Calculated properties

We ran PBE on SnPt2Te6 in P-3m1 and found that its electronic DOS in a window of about ±0.4 eV centered on the Fermi energy is 0.413 states/eV per atom.
We ran r²SCAN on HfTa2C3 in I4/mmm and found that its electronic DOS in a window of about ±0.4 eV centered on the Fermi energy is 0.274 states/eV per atom.